Computed values

| Formula | Symmetry | System | Functional | Remark | Result |
|---|---|---|---|---|---|
| tetragonal NbVIr2 | P4/mmm | - | r2SCAN + SOC | - | magnetic anisotropy constant 0.11 MJ/m³; magnetic anisotropy energy 0.041 meV per magnetic atom |
| wolframite-type scandium tantalate | - | interstitial oxygen, optimal growth conditions for forming the defect | r2SCAN with HSE06 band edges | - | formation energy with Fermi level at valence band top (charge +3) 0.28 eV |
| tetragonal Sc2MgPt4Al | P4/mmm | - | r²SCAN | - | field gradient Vzz (Pt) 8.81 ×10²¹ V/m²; field gradient's asymmetry (Pt) 0.87 |
| tetragonal Ir2CrGe | I4/mmm | Ir-193 Mossbauer data | r²SCAN | - | quadrupole splitting (Ir) 1.74 mm/s; field gradient Vzz (Ir) 11.3 ×10²¹ V/m²; field gradient's asymmetry (Ir) 0.00 |
| GdScO2 | R-3m | - | r2SCAN + SOC | - | orbital moments (spins along c, Gd) 0.019 μB; orbital moments (spins along a, Gd) 0.011 μB |
| tetragonal FeRh4Zn2Ge | P4/mmm | - | r2SCAN + SOC | - | orbital moments (spins along c, Fe) 0.061 μB; orbital moments (spins along c, Rh) 0.012 μB; orbital moments (spins along a, Fe) 0.056 μB; orbital moments (spins along a, Rh) 0.013 μB |
| LaNi2GeSb | P4/nmm | - | r²SCAN | - | elastic constant (C44) 21.3 GPa |
| amorphous Al0.7Ga0.3O1.5 on monolayer WSe2 | - | - | r²SCAN | a learned potential made the glass; this method failed its lab check | insulator density 3.604 g/cm³; insulator's optical permittivity 2.867 |
| 1T-HfSe2 | P-3m1 | Hf vacancy | HSE | - | transition level above valence band (+2/0) 0.18 eV; transition level below conduction band (+2/0) 1.00 eV; transition level above valence band (0/-2) 0.64 eV; transition level below conduction band (0/-2) 0.53 eV |
| hexagonal MgIrGe | P-62m | - | r²SCAN | - | field gradient Vzz (Ir) 20.7 ×10²¹ V/m²; field gradient's asymmetry (Ir) 0.01 |
| tetragonal Ti2Nb2Ir | I4/mmm | Ir-193 Mossbauer data | r²SCAN | - | quadrupole splitting (Ir) -3.77 mm/s; field gradient Vzz (Ir) -24.4 ×10²¹ V/m²; field gradient's asymmetry (Ir) 0.00 |
| AlTi2VO6 | P1 | - | r2SCAN+U | - | rms displacement at 298 K (Al, a) 0.061 Å; rms displacement at 298 K (Al, b) 0.062 Å; rms displacement at 298 K (Al, c) 0.062 Å; rms displacement at 298 K (Ti, a) 0.060 Å; rms displacement at 298 K (Ti, b) 0.061 Å; rms displacement at 298 K (Ti, c) 0.061 Å |
| monoclinic ZrO2 | P21/c | interstitial Ti | DD-RSH-CAM | - | emission width at 300 K (hole capture at charge +3) 0.78 eV |
| Fe3Rh3Pd2 | Immm | - | r2SCAN + SOC | - | orbital moments (spins along a, Pd) 0.046 μB |
| monoclinic La3Pt2Ge4 | C2/m | - | r²SCAN | - | field gradient Vzz (Pt) 15.1 ×10²¹ V/m²; field gradient's asymmetry (Pt) 0.75 |
| hexagonal TaV3Se8 | P-6m2 | - | r2SCAN + SOC | - | orbital moments (spins along c, Ta) -0.035 μB; orbital moments (spins along a, Ta) -0.008 μB |
| CuAuAl | Ama2 | - | r²SCAN | - | quadrupole coupling size (Au) 258 MHz; highest NQR line (Au) 129 MHz |
| hexagonal ErIr3B2 | P6/mmm | - | HSE | - | undoped Seebeck coefficient with scattering by density of states (300 K) -7 μV/K; undoped Seebeck coefficient with scattering by density of states (600 K) -11 μV/K; undoped Seebeck coefficient with scattering by density of states (900 K) -14 μV/K |
| orthorhombic LaYIrGa | Amm2 | - | r²SCAN | - | field gradient Vzz (La) 5.20 ×10²¹ V/m²; field gradient's asymmetry (La) 0.27; quadrupole coupling size (La) 25.9 MHz; highest NQR line (La) 5.51 MHz |
| tetragonal Ca2RhAu | P4/mmm | Au-197 Mossbauer data | r²SCAN | - | quadrupole splitting (Au) 1.01 mm/s; field gradient Vzz (Au) 9.52 ×10²¹ V/m²; field gradient's asymmetry (Au) 0.00 |
| tetragonal Mg2NF | I41/amd | - | r²SCAN | - | hole polaron mass 5.5 m_e |
| orthorhombic Zr2PdAu | Pmc21 | - | r²SCAN | - | quadrupole coupling size (Au) 343 MHz; highest NQR line (Au) 172 MHz |
| monolayer PtTe2 on Al(110) | - | - | r2SCAN+rVV10 | - | change of vacuum level on adding the sheet 0.565 eV |
| ZnSe | R3m | - | r²SCAN | - | rms displacement along one axis at 0 K (Zn) 0.048 Å; rms displacement along one axis at 0 K (Se) 0.042 Å |
| Na4CoIr3S8 | R-3m | - | r²SCAN | - | quadrupole coupling size (Ir) 210 MHz; highest NQR line (Ir) 111 MHz |
| orthorhombic vanadium dioxyfluoride | Pnma | - | r2SCAN+rVV10 | - | rms displacement at 298 K (V, a) 0.085 Å; rms displacement at 298 K (V, b) 0.067 Å; rms displacement at 298 K (V, c) 0.098 Å; rms displacement at 298 K (O, a) 0.108 Å; rms displacement at 298 K (O, b) 0.092 Å; rms displacement at 298 K (O, c) 0.110 Å |
| tetragonal LaZr2Co2 | I4/mmm | - | r2SCAN + SOC | - | orbital moments (spins along c, Co) 0.037 μB; orbital moments (spins along a, Co) 0.029 μB |
| K3O | R-3 | - | r2SCAN+rVV10 | - | formation energy -0.90 eV/atom |
| tetragonal HfFeCoB2 | I-4m2 | - | r2SCAN + SOC | - | magnetic anisotropy constant -1.61 MJ/m³; magnetic anisotropy energy -0.26 meV per magnetic atom |
| monoclinic CsKCuAs | P21/m | - | r2SCAN+rVV10 shifted to the HSE06 gap | - | direct absorption at 589 nm 4.4 per μm |
| LaB3O6 | C2/c | electrons | HSE06 + SOC | - | highest power factor over relaxation time (300 K) 14 ×10¹⁰ W/(m K² s); highest power factor over relaxation time (600 K) 22 ×10¹⁰ W/(m K² s); highest power factor over relaxation time (900 K) 23 ×10¹⁰ W/(m K² s) |
| Y3Mg3IrCuAu | P-6 | 193Ir Mössbauer spectrum | r²SCAN | - | quadrupole splitting (Ir) 4.12 mm/s; field gradient Vzz (Ir) 26.7 ×10²¹ V/m²; field gradient's asymmetry (Ir) 0.00 |